First-principles data

According to GGA-PBE, a freestanding sheet of W2S3Se (strained -2% along both in-plane axes) (remark: doubtful) has an electron effective mass of 0.62 electron masses. According to PBE+D2, Ge5SiN8 (F-43m, No. 216) (biaxially strained by -3% in the (001) plane) (remark: doubtful) has a hole mass (harmonic mean over directions) of 0.698 m_e. According to r2SCAN meta-GGA, Cd2HfSnO6 (R3) has an electron effective mass of 0.29 electron masses. According to GGA-PBEsol, Ti2SiO (Cmmm) has a density of states within about 0.2 eV of the Fermi level of 0.345 states/eV per atom and a mean Fermi velocity of 3.489 10⁵ m/s.